Calculated properties

tetragonal NiIr(110) surface in P4/mmm, 11.3 Å film; SevenNet-0 (machine-learned potential); surface energy γ: 2.34 J/m^2
trigonal CdHgZnS<sub>3</sub>(11-20) surface in P3m1, 4.1 Å film; DFT-PBE; surface energy γ: 0.19 J/m^2